Calculated properties

Calculations on Ni3O4 (#65) with r2SCANh yield a theoretical direct gap E_g^dir of 1.78 eV and a mass density of 5.84 g cm⁻³.

With r2SCAN, we obtain for MoCrF6 (#148) a largest local moment of 2.34 μ_B, a magnetization of 0.00 T and a min(E_non-FM) − E_FM of -11.4 meV per magnetic atom.